Simulation summary

With r2SCAN on HSE06 geometries, we obtain for a vacancy of Hf next to a vacancy of O in HfO2 in Pca21 (charge -1, spin 1/2, on the O site with 3 Hf at a mean 2.10 Å, about C1 symmetry, nucleus: O with 3 Hf at 2.06 to 2.21 Å and 1 O at 2.22 Å, 2.22 Å from the atom with the most spin) (remark: this charge is never the stable one; the electron may be partly the host's own) a C$_{Q}$(¹⁷O) of -4.01 MHz and an integrated spin magnetization in the atom's Voronoi volume of 0.290 electrons.
With r2SCAN on HSE06 geometries, we obtain for Li in an interstitial position in quartz (SiO$_{2}$) in P3$_{2}$21, #154 (charge 0, spin 1/2, about C1 symmetry, nucleus: O with 2 Si at 1.60 to 1.65 Å, 1.65 Å from the atom with the most spin) (remark: this charge is never the stable one; its structure isn't quite that of the measured centre) a C$_{Q}$(¹⁷O) of -5.62 MHz and an integrated spin magnetization in the atom's Voronoi volume of 0.032 electrons.
With r2SCAN on HSE06 geometries, we obtain for a Zn antisite on the Ga site next to substitutional Si on the Ga site in Ga1 In1 O4 Zn1 in P2/m, #10 (Ga and Zn ordered in rows, charge +1, spin 1/2, about C1 symmetry, nucleus: O with 2 Ga at 1.91 to 2.14 Å and 2 Zn at 1.98 to 2.01 Å, 2.64 Å from the atom with the most spin) a C$_{Q}$(¹⁷O) of -2.37 MHz and an integrated spin magnetization in the atom's Voronoi volume of 0.065 electrons.
Calculations on F on O's site next to a vacancy of Ge in rutile GeO2 in P42/mnm (charge -2, spin 1/2, about Cs symmetry, nucleus: O with 2 Ge at 1.77 to 1.78 Å, 2.79 Å from the atom with the most spin, mean of 2 alike) with PBEsol on HSE06 geometries (remark: the sign means little, as η is near 1) yield a C$_{Q}$(¹⁷O) of -6.10 MHz.
With r2SCAN on HSE06 geometries, we obtain for Mg on Al's site next to a vacancy of O in alpha-Al2O3 in R-3c (charge 0, spin 1/2, about C1 symmetry, nucleus: O with 4 Al at 1.85 to 2.00 Å, 1.96 Å from the atom with the most spin) a C$_{Q}$(¹⁷O) of 2.73 MHz and an integrated spin magnetization in the atom's Voronoi volume of 0.039 electrons.
Calculations on Pt on Zn's site in wurtzite ZnO in P63mc (charge +2, spin 1, about C3v symmetry, nucleus: O with 1 Pt at 2.01 Å and 3 Zn at 2.02 to 2.07 Å, 2.01 Å from the atom with the most spin, mean of 3 alike) with r2SCAN on HSE06 geometries (remark: the ground state is unsure) yield a C$_{Q}$(¹⁷O) of -5.25 MHz and an integrated spin magnetization in the atom's Voronoi volume of 0.269 electrons.
With r2SCAN on HSE06 geometries, we obtain for a vacancy on the Mg sublattice in rock-salt MgO (charge -1, spin 1/2, about C4v symmetry, nucleus: O with 5 Mg at 2.14 to 2.22 Å, with the most spin) (remark: HSE06, which gave the structure, may spread the hole too far) a C$_{Q}$(¹⁷O) of -10.5 MHz and an integrated spin magnetization in the atom's Voronoi volume of 0.578 electrons.
With r2SCAN on HSE06 geometries, we obtain for substitutional C on the N site in sinoite (Si$_{2}$N$_{2}$O) (charge 0, spin 1/2, about C1 symmetry, nucleus: O with 2 Si at 1.62 to 1.63 Å, 2.82 Å from the atom with the most spin) a C$_{Q}$(¹⁷O) of -4.91 MHz and an integrated spin magnetization in the atom's Voronoi volume of 0.022 electrons.
Calculations on substitutional Si on the In site next to substitutional N on the O site in bixbyite In$_{2}$O$_{3}$ (charge +3, spin 1/2, on the In site with 6 O at a mean 2.19 Å, about C1 symmetry, nucleus: O with 1 Si at 1.82 Å and 3 In at 2.20 to 2.33 Å, 2.7 Å from the atom with the most spin) with r2SCAN on HSE06 geometries yield a C$_{Q}$(¹⁷O) of -2.87 MHz and an integrated spin magnetization in the atom's Voronoi volume of 0.029 electrons.
With r2SCAN on HSE06 geometries, we obtain for substitutional Ga on the Hf site in Hf1 O4 Zr1 in Pc, #7 (polar orthorhombic phase, Hf and Zr in alternate (001) planes, charge +1, spin 1, about C1 symmetry, nucleus: O with 1 Ga at 2.01 Å, 1 Zr at 2.35 Å and 1 Hf at 2.47 Å, with the most spin) (remark: a lower, rearranged state exists) a C$_{Q}$(¹⁷O) of -12.2 MHz and an integrated spin magnetization in the atom's Voronoi volume of 0.821 electrons.
Calculations on substitutional F on the O site in rutile TiO$_{2}$ in P4$_{2}$/mnm, #136 (charge 0, spin 1/2, about Cs symmetry, nucleus: O with 3 Ti at 1.88 to 1.98 Å, 1.98 Å from the atom with the most spin) with DD-PBE0 on HSE06 geometries (remark: the sign means little, as η is near 1) yield a C$_{Q}$(¹⁷O) of 1.09 MHz.
With r2SCAN on HSE06 geometries, we obtain for a vacancy on the La sublattice in hexagonal La$_{2}$O$_{3}$ (charge -2, spin 1/2, about Cs symmetry, nucleus: O with 1 O at 2.41 Å and 6 La at 2.73 to 2.87 Å, with the most spin) (remark: this charge is never the stable one; the state is in doubt) a C$_{Q}$(¹⁷O) of -10.5 MHz and an integrated spin magnetization in the atom's Voronoi volume of 0.617 electrons.